At the Meep, on r²SCAN level, the tungsten iron carbide W3Fe3C [Fd-3m, #227] shows a contrast for dense lines and spaces on the mask of 93.8 % and a mask-induced best-focus difference between two pitches of 7.1 nm.